Computed values

tetragonal NbPd₆Cu in P4/mmm, neutral missing Nb atom (v_Nb), 32-atom cell, from the pure elements by HSE06 hybrid DFT (remark: doubtful: it includes the strain energy of another functional's geometry) -> defect formation enthalpy ΔHf 4.1 eV
tetragonal HfZrGa₆ in P4/mmm, neutral missing Ga atom (v_Ga) (next to 8 Ga and 4 Hf), 32-atom cell, from the pure elements by r2SCAN+SOC (remark: doubtful: it includes the strain energy of another functional's geometry) -> defect formation enthalpy ΔHf 0.1 eV
orthorhombic K₂CdSn in Cmcm, neutral antisite Sn on the Cd sublattice (Sn_Cd), 32-atom cell, from the pure elements by r2SCAN meta-GGA -> defect formation enthalpy ΔHf 0.5 eV
trigonal Ga₃Al₃P₄As₂ in P3m1, neutral antisite As on the Al sublattice (As_Al) (site 1 of 3), 48-atom cell, from the pure elements by MACE-MPA-0 (machine-learned potential) -> defect formation enthalpy ΔHf 2.0 eV
hexagonal BaAgBi in P6̄m2, neutral missing Bi atom (v_Bi), 24-atom cell, from the pure elements by PET-MAD-S 1.6 (machine-learned potential) -> defect formation enthalpy ΔHf 2.9 eV
rhombohedral In₇PAs₄Sb₂ in R3m, neutral missing As atom (v_As) (site 3 of 4), 42-atom cell, from the pure elements by DFT-LDA (remark: doubtful: it includes the strain energy of another functional's geometry) -> defect formation enthalpy ΔHf 2.3 eV
tetragonal MgTiCu₄ in P4/mmm, neutral missing Cu atom (v_Cu) (14-fold site), 24-atom cell, from the pure elements by MS1 (remark: doubtful: it includes the strain energy of another functional's geometry) -> defect formation enthalpy ΔHf 1.4 eV
hexagonal Nb₂Cu₃Al in P6₃/mmc, neutral missing Cu atom (v_Cu), 36-atom cell, from the pure elements by r2SCAN meta-GGA -> defect formation enthalpy ΔHf 1.8 eV